Simulation summary

With r²SCAN, we obtain for a KV4O10F(010) slab [Cm, No. 8] a surface energy γ of 0.17 J m⁻².

With r²SCAN, we obtain for the (001) surface of TaO(PO4) [P4/n] a surface energy γ of 0.62 J m⁻².

Calculations on a Tm6BiO12(21-31) slab [R-3, No. 148] with r²SCAN yield a surface energy γ of 1.01 J m⁻².

With r²SCAN+U, we obtain for the (113) surface of MgNiMnF6 [Pna21] a surface energy γ of 0.74 J m⁻².

Calculations on the (001) surface plane of vanadyl molybdate (VMoO5) [P4/n, No. 85] with r²SCAN yield a surface energy γ of 0.13 J m⁻².

Calculations on an AgZn2AlSe4(102) slab [I-42m, No. 121] with r²SCAN yield a surface energy γ of 0.43 J m⁻².

With r²SCAN+rVV10, we obtain for a chalcopyrite beryllium silicon nitride(102) slab a surface energy γ of 3.11 J m⁻².

With r²SCAN, we obtain for the (20-25) surface of Cr4Al [R-3m] a surface energy γ of 2.28 J m⁻².

Calculations on the (101) surface of Li6Mg2CdSi3Te12 [I-4] with r²SCAN yield a surface energy γ of 0.41 J m⁻².

With GGA-PBEsol, we obtain for a Sc4ZrP5(10-17) slab [P63/mmc, No. 194] a surface energy γ of 1.52 J m⁻².

With r²SCAN+U, we obtain for the (321) surface of ErZr3Ru4 [Im-3m] a surface energy γ of 2.35 J m⁻².

Calculations on a Ge3Te2Se(11-20) slab [P3m1, No. 156] with r²SCAN yield a surface energy γ of 0.32 J m⁻².